Computed values

N12 gives the (010) surface of PbCd2ZnSe4 (Cm, #8) (6.4 Å thin film) a computed minimum direct band gap of 1.630 eV.
DFT-PBEsol gives the (100) surface of In3Al2AsSb4 (C2, #5) (9.9 Å thin film) a computed minimum direct band gap of 1.032 eV.